Computed values

crystal, symmetry, case, functional, remark, magnetization M [μB per atom]
FeAg intermetallic, R-3m, biaxially strained by +1.6% in the (10-10) plane, r2SCAN meta-GGA, -, 1.50
sodium iridium oxide (Na4IrO4), I4/m, -1.2% strain applied along the [110] axis, DFT-LDA, -, 0.28
barium strontium nickel fluoride (Ba2Sr2Ni3F14), P-62m, -, r2SCAN meta-GGA, -, 0.10
cadmium manganese telluride (Cd3Mn2Te5), R-3m, "AFM, alternating (10-10) planes", HSE06 hybrid DFT, -, 0.00
Ru2MnPt3Ni2 intermetallic, Cmmm, -, DFT-LDA, -, 0.31
tungsten vanadium oxide (WVO4), I-4m2, I-4m2 starting geometry, PBE+U, -, 0.43
BaScCoF7, C2/c, -, PBE+U, -, 0.30
nickel gallium sulfide, C2/m, "+1.5% [010] uniaxial strain, lateral dimensions fixed", TPSS, -, 0.00
Pd5Co3Ni2 intermetallic, Cmmm, -, DFT (PBE), -, 0.90
Ni2InSb3O8, Ama2, -, r2SCAN meta-GGA, -, 0.00
yttrium bismuth chromium oxide (YBiCr2O6), R3, using the BiSbCr2O6 cell parameters, rVV10+U, -, 0.60
MnNiCo6 intermetallic, P4/mmm, -, DFT-LDA, doubtful, 0.57